Computed values

Crystal & Case & Functional & Eckart tunnelling correction κ for the highest-energy TS at 100 °C & Eckart tunnelling correction κ for the highest-energy TS at 200 °C & Eckart tunnelling correction κ for the highest-energy TS at 300 °C & Eckart tunnelling correction κ for the highest-energy TS at 400 °C \\
\hline
gas-phase formation of MoO2(SiH3)I and HI from MoO2I2 and SiH4 by silylation & - & ωB97M-V//ωB97X-D3(BJ) & 1 & 1 & 1 & 1 \\
gas-phase reaction Ru(dmpd)2 + Si(OH)4 → Ru(OSi(OH)3)(dmpd) + Hdmpd & second reactant: a molecular model of a silanol, in a model with no Si-H; surface modeled: silica; Hdmpd: 2,4-dimethyl-1,3-pentadiene, dmpd: 2,4-dimethylpentadienyl & ωB97M-V//ωB97X-D3(BJ) & 1 & 1 & 1 & 1 \\
metathesis reaction HfCl4 + Al(C2H5)3 → Hf(C2H5)Cl3 + Al(C2H5)2Cl in the gas phase & - & ωB97M-V//ωB97X-D3(BJ) & 1 & 1 & 1 & 1 \\
the gas-phase ligand exchange Al(CH3CH(CH3)O)(CH3)2 + SiH3N(CH3)2 → Al(CH3CH(CH3)O)(N(CH3)2)(CH3) + SiH3CH3 & - & ωB97M-V//ωB97X-D3(BJ) & 1.1 & 1 & 1 & 1 \\